Calculated properties

Calculations on CdHgS₂ (112̄0) in P3m1 (8.4 Å thick layer) with PBE yield a mean distance to the nearest neighbour of 2.512 Å, a distance between the film's outermost nuclei of 6.691 Å and a shortest distance between two atoms of 2.478 Å.
Calculations on GaInO₃ II (101̄0) (8.6 Å thick layer) with PBEsol yield an ionization potential of 6.14 eV.
Calculations on a substitutional aluminum impurity at the tin site (site 2 of 2) in C₃PbSn₂ in P3m1 (1 of 8 replaced) with r²SCAN (remark: doubtful) yield a net spin moment of the cell of 0.222 μB and a largest spin moment on one atom of 0.020 μB.
With rev-vdW-DF2, we obtain for an atomically thin sheet of S₃SeTaW in C2/m (2L) a work function of 5.98 eV.
With PET-OMAD-S (machine-learned potential), we obtain for C₂Si₅Sn in Cm (remark: without LO-TO splitting) a top optical phonon of 734 cm⁻¹.
Calculations on CuTi (110) in P4/mmm (3.7 Å thick layer) with LDA yield a work function of 4.04 eV.
With PBE, we obtain for As₂Ga₃P (010) in Imm2 (18.0 Å thick layer) a calculated smallest direct gap of 0.964 eV.
Calculations on CSn (101̄0) in P6₃mc (6.2-Å-thick slab passivated with hydrogen) with PBE yield an electron affinity of 2.49 eV.
Calculations on a substitutional chlorine impurity at the sulfur site (5-fold site) in S₄SnSr₂ in Ama2 (with 6.25% chlorine) with LDA yield a net spin moment of the cell of 0.978 μB and a largest spin moment on one atom of 0.303 μB.
Calculations on Ge7C in C2/m with LDA yield a density of states within about 0.4 eV of the Fermi level of 0.108 states/eV per atom.
Calculations on In₂Te₅ in I4/m with PET-OMat-S (machine-learned potential) yield an energy of formation of -0.24 eV per atom. Experiment gives In2Te5 (phase not stated) a formation enthalpy of -191.7 kJ/mol.
Calculations on Ge₆Ti₂W in C222 with PET-MAD-S 1.6 (machine-learned potential) yield a shear modulus (Hill average) of 95.10 GPa and a Young's modulus (Hill average) of 228.5 GPa.